Formula  Space group  Case  Functional  Electron work function [eV]
HfTiInN  P3̄m1  (101̄0) facet, 8.2 Å film  r²SCAN+SOC  3.87